Computed values

Task: estimate the PET-MAD-S 1.6 (machine-learned potential) result for Hf6Rh4TiZr (I4mm).
Answer: polycrystalline shear wave velocity 1.952 km/s and elastic-constant Debye temperature TD 247.1 K

Q: What does HISS give for AlCuInLiSe4 (I-4)?
A: The polycrystalline shear wave velocity is 2.217 km/s and the elastic-constant Debye temperature TD is 257.1 K.

Task: estimate the PBEsol result for Co3IrSb4Te4 (R3).
Answer: polycrystalline shear wave velocity 2.913 km/s and elastic-constant Debye temperature TD 352.5 K

Task: estimate the PBEsol result for CaO4Zn3 (Pm-3m).
Answer: polycrystalline shear wave velocity 3.683 km/s and elastic-constant Debye temperature TD 554.2 K

Task: estimate the PBEsol result for Pb2SSe4TeZn4 (Cm).
Answer: polycrystalline shear wave velocity 1.319 km/s and elastic-constant Debye temperature TD 147.0 K

Task: estimate the PBEsol result for Cd2Mg2SSe2Te (Amm2).
Answer: polycrystalline shear wave velocity 1.831 km/s and elastic-constant Debye temperature TD 202.7 K

Q: What does PET-OMAD-S (machine-learned potential) give for GaO3Y (R3c)?
A: The polycrystalline shear wave velocity is 3.202 km/s and the elastic-constant Debye temperature TD is 475.4 K.

Task: estimate the PET-OMat-S (machine-learned potential) result for MnFe3Au2C2 (Pm).
Answer: polycrystalline shear wave velocity 2.358 km/s and elastic-constant Debye temperature TD 347.2 K

Task: estimate the PET-OMAD-S (machine-learned potential) result for Cd2Mg2S3Se (Imm2).
Answer: polycrystalline shear wave velocity 2.892 km/s and elastic-constant Debye temperature TD 356.8 K

Task: estimate the PBEsol result for NbSi (Cmcm).
Answer: polycrystalline shear wave velocity 3.941 km/s and elastic-constant Debye temperature TD 528.6 K

Q: What does r2SCAN give for PbSb2O6 (C2/m)?
A: The polycrystalline shear wave velocity is 2.592 km/s and the elastic-constant Debye temperature TD is 347.4 K.

Q: What does SevenNet-l3i5 (machine-learned potential) give for OTiZr2 (C2/c)?
A: The polycrystalline shear wave velocity is 2.718 km/s and the elastic-constant Debye temperature TD is 354.9 K.